{"formula": "Ti", "sg": "P6_3/mmc", "case": "interstitial hydrogen atom, competing low-energy geometry, H–Ti coordination number 4, d(H–nearest ideal Ti site) = 1.76 Å", "xc": "r²SCAN", "remark": "not checked against measurements", "relative energy E_rel with respect to the site most favoured by r2SCAN (H with 6 neighbouring Ti, no zero-point correction) [eV]": 0.08}
{"formula": "clean Cu(111) surface", "case": "reaction Hf(NMe2)4 → C8H23HfN4* + H* (by C-H scission; Hf(NMe2)4 = tetrakis(dimethylamido)hafnium) at a full inhibitor layer of iodoethane (bound by EtI → C2H5* + I*; 2.7 per nm²), less one molecule per cell,, cell footprint 1.48 nm², gas pressure set to 10 Pa", "xc": "transition-state theory on rev-vdW-DF2//r²SCAN+rVV10", "remark": "not checked against measurements; an unconfirmed saddle; with estimated vibrations", "Arrhenius activation energy referenced to the adsorbed state at 250 °C [eV]": 0.71, "log k (base 10, k in s⁻¹) for the surface reaction from the adsorbed state at 250 °C": 3.0, "log kb (base 10, backward reaction, s⁻¹) at 250 °C": 12.0, "log10 of the reaction probability at 250 °C": -8.4}
{"formula": "amorphous SiO2 with 4.1 OH per nm², carrying the product of Mo(CO)6 → Mo(CO)5* + CO", "case": "reaction Mo(CO)5* + H2 → Mo(CO)4(H2)* + CO, 1.45 nm² cell, gas at 10 Pa", "xc": "transition-state theory on rev-vdW-DF2//r²SCAN+rVV10", "remark": "not checked against measurements; a higher saddle may lie on the way; an unconfirmed saddle; from a constrained structure, not a true saddle; one patch of a glass that a learned potential made; the slab has a lower form", "log k (base 10, k in s⁻¹) for the surface reaction from the adsorbed state at 250 °C": -1.7}
{"formula": "interstitial O2 molecule in InGaZnO4 (amorphous, low density, 4.75 g/cm³)", "case": "charge -1, as a superoxide ion, with O bonded to Zn at 2.09 Å, In at 2.23 Å, and O bonded to no metal", "xc": "r²SCAN", "remark": "a learned potential made the glass", "d(O–O) [Å]": 1.333, "ω_max of the defect (harmonic, host fixed) [1/cm]": 1143, "mean Bader charge on those oxygen atoms [e]": -0.38}